Computed values

We ran HISS+SOC on orthorhombic ordered Hf₀.₅Ti₀.₅Ge₂ (Amm2, orthorhombic) (ε_biax = +1.2% in the (001) plane) and found that its density of states within about 0.2 eV of the Fermi level is 0.207 states/eV per atom, its energy relative to the unstrained cell is 4.194 meV/atom and its mean in-plane stress, positive in tension is 3.244 GPa.